α-strontium metasilicate, +3.6% biaxial (001) strain at constant perpendicular cell length
functional: hybrid DFT (HSE06)
calculated direct gap E_g,dir: 6.168 eV

BeZn3Te4 in P3m1
functional: MGGAC
calculated direct gap E_g,dir: 2.854 eV

Li5HF4 in R-3m, +2% biaxial strain in the (0001) plane
functional: DFT (PBEsol)
calculated direct gap E_g,dir: 5.555 eV

Cd5 S1 Te4 in I4̄m2, no. 119
functional: SCAN
calculated direct gap E_g,dir: 0.866 eV